Calculated properties

SrTeO3 [Pnma, No. 62] was studied in DFT-r2SCAN, where its electron occupation of the 5s subshell per tellurium atom equals 1.3, its DOS-weighted average of E − E_VBM over occupied Te 5s states equals -8.02 eV, its electron occupation of the 5p subshell per tellurium atom equals 2.0, its DOS-weighted average of E − E_VBM over occupied Te 5p states equals -4.11 eV, its electron occupation of the 2p subshell per oxygen atom equals 5.1 and its DOS-weighted average of E − E_VBM over occupied O 2p states equals -2.39 eV.

Within DFT-r2SCAN, Sr2Rh4AgSb3 [P-4m2] is found to have a small-sphere absorption in water over the 400–700 nm range of 24 μm²/μm³ and a small-sphere absorption in water over the 700–1350 nm range of 7.4 μm²/μm³.

UNi2P2 (uranium nickel phosphide) [I4/mmm, No. 139] was studied in DFT-r2SCAN, where its plasma frequency ωp equals 2.35 eV, its root-mean-square Fermi velocity equals 2.53 ×10⁵ m/s, its ρλ equals 23.7 ×10⁻¹⁶ Ω m², its minimum plasma frequency equals 2.08 eV, its largest intraband plasma frequency equals 2.81 eV and its resistivity × MFP along the best axis equals 17.3 ×10⁻¹⁶ Ω m².

Within DFT-r2SCAN, Ti2V2Mo3 [R-3m] is found to have a mean Ti Bader volume of 10.8 Å³, a mean V Bader volume of 12.8 Å³ and a mean Mo Bader volume of 20.0 Å³.

Within r²SCAN+rVV10, C11H15LaO10 [P-1, No. 2] is found to have a computed energy gap of 3.18 eV.

Within DFT-r2SCAN, Zr3CP [Cmcm, No. 63] is found to have a stiffness matrix element C11 of 326 GPa, a stiffness matrix element C12 of 102 GPa, a stiffness matrix element C13 of 93.6 GPa, a stiffness matrix element C22 of 236 GPa, a stiffness matrix element C23 of 115 GPa and a stiffness matrix element C33 of 317 GPa.

intermetallic Y5Ru4Ga [P4/mmm, No. 123] was studied in DFT-r2SCAN, where its position of the reflectivity dip equals 450 nm and its dip reflectivity R_dip equals 40 %.

Within DFT-r2SCAN, Fe2CoAl [F-43m] is found to have an intensity reflection coefficient at 450 nm of 52 %, an intensity reflection coefficient at 550 nm of 57 %, an intensity reflection coefficient at 633 nm of 57 % and an intensity reflection coefficient at 650 nm of 59 %.

C16H9BCl4F2N2O [P-1, No. 2] was studied in r²SCAN+rVV10, where its mean net atomic charge of C from Bader analysis equals 0.21 e, its mean net atomic charge of H from Bader analysis equals 0.08 e, its mean net atomic charge of B from Bader analysis equals 2.43 e, its mean net atomic charge of O from Bader analysis equals -1.15 e, its mean net atomic charge of N from Bader analysis equals -1.50 e and its mean net atomic charge of Cl from Bader analysis equals -0.18 e.

Within r²SCAN+U, Mg2NiWO6 (magnesium nickel tungsten oxide) [R3, No. 146] is found to have a net magnetization of 0.00 μ_B/atom.

Within r²SCAN+rVV10, Cs2CaMgSb2 (cesium calcium magnesium antimonide) [P-4m2, No. 115] is found to have an EFG Vzz (Sb) of -17.2 ×10²¹ V/m², a quadrupole asymmetry parameter for antimony of 0.70, a Sb quadrupolar coupling constant CQ (absolute value) of 226 MHz and a highest-frequency Sb NQR line of 62.7 MHz.

Within r²SCAN+U+rVV10, Ba2MnCl6 (barium manganese chloride) [P21/c, No. 14] is found to have a CBM effective mass of 2.70 mₑ.

Within r²SCAN+U+rVV10, Tl2AgMnBr6 (thallium silver manganese bromide) [R-3, No. 148] is found to have an enthalpy of formation of -0.85 eV per atom.

Within DFT-r2SCAN, intermetallic PrBe13 [Fm-3c, No. 226] (remark: metallic, and in good metals electrons carry most of the heat) is found to have a bulk modulus divided by modulus of rigidity of 0.88, a longitudinal speed of sound of 9.47 km/s, a transverse wave speed cT of 6.36 km/s, an average sound velocity of 6.95 km/s, a θ_Debye of 964 K and a minimum lattice thermal conductivity κ_min of 2.7 W/mK.

intermetallic TiIr [Amm2, No. 38] was studied in DFT-r2SCAN, where its computed band gap including spin-orbit coupling equals 0.00 eV. Measurements on TiIr (phase not stated) find a band gap of 0 eV (a metal, no gap).

intermetallic Sc3Zr2 [C2/m, No. 12] was studied in DFT-r2SCAN (remark: metallic, and in good metals electrons carry most of the heat), where its bulk modulus divided by modulus of rigidity equals 1.70, its longitudinal speed of sound equals 5.25 km/s, its transverse wave speed cT equals 3.01 km/s, its average sound velocity equals 3.35 km/s, its θ_Debye equals 344 K and its minimum lattice thermal conductivity κ_min equals 0.75 W/mK.